non-crystalline Si-Al-O-N (cation ratio Si:Al = 66:34, N/(N+O) = 0.65) by r2SCAN+rVV10 (remark: a learned potential made the glass; this method failed its lab check; its conductivities tend to be low) → Allen-Feldman thermal conductivity at 300 K 1.34 W/(m K), thermal diffusivity at 300 K 0.620 mm²/s
amorphous In75Sn25 oxide by r2SCAN+rVV10 (remark: a learned potential made the glass; this method failed its lab check; its conductivities tend to be low) → Allen-Feldman thermal conductivity at 300 K 0.782 W/(m K), thermal diffusivity at 300 K 0.317 mm²/s
amorphous B65Al35 oxide by r2SCAN+rVV10 (remark: a learned potential made the glass; this method failed its lab check; its conductivities tend to be low) → Allen-Feldman thermal conductivity at 300 K 0.732 W/(m K), thermal diffusivity at 300 K 0.386 mm²/s
non-crystalline germanium-silicon-selenium (30 at.% Ge, 30 at.% Si and 40 at.% Se) by r2SCAN+rVV10 (remark: a learned potential made the glass; this method failed its lab check; its conductivities tend to be low) → Allen-Feldman thermal conductivity at 300 K 0.214 W/(m K), thermal diffusivity at 300 K 0.148 mm²/s